Simulation summary

With r2SCAN+rVV10 with HSE06 band edges, we obtain for a vacancy on the arsenic sublattice in Al$_4$Sb$_3$As [P-43m, cubic] (remark: further charges may be stable) a photoluminescence linewidth at 300 K for recombination of a valence-band hole with the defect in charge state 0 of 0.34 eV.
With r2SCAN with HSE06 band edges, we obtain for a strontium self-interstitial in Sr$_3$W$_2$O$_9$ [C2/c, monoclinic] (remark: further charges may be stable) an unpaired-spin count for q = +2 of 0.00, an unpaired-spin count for q = +1 of 1 and an unpaired-spin count for q = 0 of 0.00.
Calculations on a vacancy on the arsenic sublattice in magnesium germanium arsenide [I-42d, tetragonal] with DD-RSH-CAM yield an E$_{ZPL}$ (electron capture, initial charge 0) of 0.94 eV, a reorganization energy for electron capture by the q = 0 defect of 0.24 eV, a ⟨ħω⟩ (e⁻ capture, initial q = 0) of 21 meV, a lower bound on the HR factor for electron capture at charge 0 of 11.0, a classical barrier for nonradiative electron capture in the 0 charge state of 0.53 eV and a luminescence band maximum for radiative capture of an electron by the defect with charge 0 of 0.71 eV.
Calculations on a vacancy on the sulfur sublattice in BaLaAuSeS$_2$ [Cmcm, orthorhombic] (growth conditions most conducive to defect formation) with r2SCAN+rVV10 with HSE06 band edges (remark: further charges may be stable) yield a formation energy (E$_F$ = E$_g$/2) of 2.23 eV.
With r2SCAN+rVV10 with HSE06 band edges, we obtain for Dy on Hg's site in Mg2HgTe3 [Cc] (in the growth that favours it most) a formation energy (E$_F$ = E$_g$/2) of 1.21 eV.
Calculations on the (0001) surface of YNiCu4 [P-6m2] (ending in 3 Cu over YNiCu) with r2SCAN yield a workfunction of 4.47 eV.
Calculations on a neutral vacancy on the scandium sublattice in Y$_3$ScO$_6$ [R-3, rhombohedral] (Wyckoff 3a, (x, y, z) = (0, 0, 0), Sc-rich chemical potentials) with r2SCAN yield a formation energy before relaxation of 15.50 eV and a ΔM$_{net}$ of 1 μB.
With r2SCAN, we obtain for ZrW$_4$O$_{12}$ [I4/mmm, tetragonal] a minimum W–O interatomic distance of 1.90 Å and a minimum Zr–O interatomic distance of 2.30 Å.
Calculations on the (131) surface of V5B6 [Cmmm] (ending in B over V2B2) with r2SCAN yield an average surface stress (f$_{xx}$ + f$_{yy}$)/2 (positive in tension) of 3.6 N/m.
With r2SCAN, we obtain for the (001) surface of Ge [P43212] (ending in Ge over Ge, from the bulk band edges) an electron affinity (EA) of 4.51 eV. Measurements on Ge (diamond, Fd-3m) find an electron affinity of 4 eV (300 K).
With r2SCAN+rVV10 with HSE06 band edges, we obtain for a vacancy on the selenium sublattice in ScPSe$_3$S [P-1, triclinic] (Wyck. 2i, x/a = 0.12, y/b = 0.54, z/c = 0.79) (remark: further charges may be stable) a PL FWHM (300 K, electron capture, initial charge +1) of 0.43 eV.
With r2SCAN with HSE06 band edges, we obtain for a zirconium dopant on a scandium site in calcite-type scandium borate (growth conditions most conducive to defect formation) a defect formation energy of the +1 charge state for E$_F$ at the valence band edge of -3.76 eV, a defect formation energy of the 0 charge state for E$_F$ at the valence band edge of 1.56 eV and a defect formation energy of the -1 charge state for E$_F$ at the valence band edge of 8.21 eV.